Calculated properties

Ba2LaRuO6 [P-1, triclinic], Br(O) center (site 3 of 3), site fraction 1/18 | r2SCAN+rVV10 (remark: not the ground state) | total spin moment ms of the cell 8 μB | largest local spin magnetic moment μ_spin 1.737 μB
K2NaSbO4 [I-4, tetragonal], neutral Va(Sb) center, 32-atom host supercell | mTASK | total spin moment ms of the cell 5 μB | largest local spin magnetic moment μ_spin 1.116 μB
Sr4P2ClBr [P2/m, monoclinic], K(Sr) center (next to 1 Br, 2 Cl and 3 P), site fraction 1/16 | PBEsol | total spin moment ms of the cell 1 μB | largest local spin magnetic moment μ_spin 0.230 μB
Cs2Sr2PAs [P4mm, tetragonal], neutral Va(Cs) center (next to 1 P), 24-atom host supercell | PBEsol (remark: doubtful: the moment doesn't fit the electron count, so bands are partly filled on this k-mesh) | total spin moment ms of the cell 0.731 μB | largest local spin magnetic moment μ_spin 0.082 μB
KTlTe2 [I4/mcm, tetragonal], As(Te) center, site fraction 1/16 | r2SCAN+D4 | total spin moment ms of the cell 1 μB | largest local spin magnetic moment μ_spin 0.511 μB
Mg2CdSe3 [Cc, monoclinic], As(Se) center (site 2 of 3), site fraction 1/18 | HLE17 | total spin moment ms of the cell 0.993 μB | largest local spin magnetic moment μ_spin 0.377 μB
Ca2SnO4 (calcium orthostannate) [Pbam, orthorhombic], Cd(Sn) center, site fraction 1/4 | MS-B86bl | total spin moment ms of the cell 1.999 μB | largest local spin magnetic moment μ_spin 0.260 μB
Sn2WMoS8 [P-6m2, hexagonal], Cl(S) center (site 2 of 4), 12.5% Cl-doped | PBEsol+SOC (remark: doubtful) | total spin moment ms of the cell 0.456 μB | largest local spin magnetic moment μ_spin 0.359 μB | highest atom-resolved orbital moment mL in absolute value 0.033 μB
SnH2F2 [P21, monoclinic], In(Sn) center, site fraction 1/6 | PBEsol | total spin moment ms of the cell 1 μB
Cu2ZnGeTe4 [I-4, tetragonal], Cr(Cu) center (site 2 of 2), site fraction 1/8 | LDA (remark: doubtful: the moment doesn't fit the electron count, so bands are partly filled on this k-mesh) | total spin moment ms of the cell 4.629 μB | largest local spin magnetic moment μ_spin 4.277 μB
InGa3Te3Se [P3m1, trigonal], As(Se) center, site fraction 1/4 | rev-vdW-DF2 (remark: doubtful: the moment doesn't fit the electron count, so bands are partly filled on this k-mesh) | total spin moment ms of the cell 0.520 μB | largest local spin magnetic moment μ_spin 0.036 μB
anti-bixbyite zinc nitride, Co(Zn) center, site fraction 1/24 | r²SCAN | total spin moment ms of the cell 3.074 μB | largest local spin magnetic moment μ_spin 2.350 μB